Computed values

Formula; Space group; Theory; Remark; Theoretical G0W0+BSE optical gap [eV]; G0W0-BSE energy of the first direct exciton [eV]
W2TeI2; Cmcm; G0W0 with the Wannier-Mott model (from r2SCAN); with the binding by the Wannier-Mott model; 1.07; 1.07